Within revTPSS, Sc$_4$AsN$_3$ (space group No. 221) (remark: doubtful: it includes the strain energy of another functional's geometry) is found to have a mixing enthalpy with respect to Fm$\bar{3}$m ScN and Fm$\bar{3}$m ScAs of 477.4 meV/atom.